Calculations on La₃IrAl₃Ge₂ in P-62m with r²SCAN yield an average QTAIM charge of La of 1.38 e, an average QTAIM charge of Ir of -3.72 e, an average QTAIM charge of Al of 1.00 e and an average QTAIM charge of Ge of -1.72 e.

Calculations on Pd₉Sn₂Sb in P4/mmm with r²SCAN yield an average QTAIM charge of Pd of -0.26 e, an average QTAIM charge of Sn of 0.86 e and an average QTAIM charge of Sb of 0.65 e.

Calculations on K3CuCd2F9 in C2/m with r2SCAN+U yield an average QTAIM charge of K of 0.90 e, an average QTAIM charge of Cu of 1.46 e, an average QTAIM charge of Cd of 1.49 e and an average QTAIM charge of F of -0.79 e.

With r2SCAN+U, we obtain for FeTiF₆ in P-1 an average QTAIM charge of Fe of 1.67 e, an average QTAIM charge of Ti of 2.60 e and an average QTAIM charge of F of -0.71 e.

Calculations on Mg₂Sb in C2/m with r²SCAN yield an average QTAIM charge of Mg of 1.40 e and an average QTAIM charge of Sb of -2.81 e.

Calculations on Ca₄Au₃Sn in R-3m with r²SCAN yield an average QTAIM charge of Ca of 1.38 e, an average QTAIM charge of Au of -1.36 e and an average QTAIM charge of Sn of -1.44 e.

Calculations on Tl₂Mg₂US₆ in C2/m with r2SCAN+rVV10 yield an average QTAIM charge of Tl of 0.65 e, an average QTAIM charge of Mg of 1.70 e, an average QTAIM charge of U of 2.18 e and an average QTAIM charge of S of -1.15 e.

Calculations on Ba₈Bi₄O₁₇ in Cm with r²SCAN yield an average QTAIM charge of Ba of 1.58 e, an average QTAIM charge of Bi of 2.34 e and an average QTAIM charge of O of -1.29 e.